We ran DFT (r2SCAN) on HfZrTiSiO8 (space group P2, No. 3) (-2% (100) biaxial strain) (remark: doubtful) and found that its mean electron effective mass is 1.11 electron masses.

When Ge3SiO8 (space group Cmmm, No. 65) (+1.5% (100) biaxial strain) is calculated with AM05, the mean electron effective mass is 0.23 electron masses.

When GeSi2N4 (space group R3m) is calculated with GFN1-xTB (tight binding), the mean electron effective mass is 0.60 electron masses.

We ran DFT (r2SCAN) on HfZr2TiO8 (space group C222, No. 21) (+3% (001) biaxial strain) (remark: doubtful) and found that its mean electron effective mass is 1.05 electron masses.

We ran r²SCAN+rVV10 on LiSbO2 (space group P3m1, No. 156) (at 2 GPa) (remark: doubtful: it relaxed to a cell whose proportions differ from the given one's by over 8%) and found that its mean electron effective mass is 0.89 electron masses.

When Al3AsP2 (space group P3m1) is calculated with DFT (PBEsol), the mean electron effective mass is 0.32 electron masses.

We ran DFT (PBEsol) on Li8SiGeO8 (space group Amm2, No. 38) (-0.8% strain applied along the [010] axis) and found that its mean electron effective mass is 0.64 electron masses.

When YInAlN3 (space group P3m1, No. 156) (-3% (0001) biaxial strain) is calculated with DFT (r2SCAN), the mean electron effective mass is 0.46 electron masses.